CuAlTe2 (I-42d) by r2SCAN meta-GGA (remark: without LO-TO splitting) → top optical phonon 319 cm-1